Simulation summary

At the TASK level, K3Sc3Se2STe3 (Cm) (+1.6% uniaxial strain along [100]) shows a theoretical E_g^dir of 2.080 eV. According to DFT-PBEsol, BaAu2SnTe4 (I222) has a volume per atom of 32.8 A^3/atom.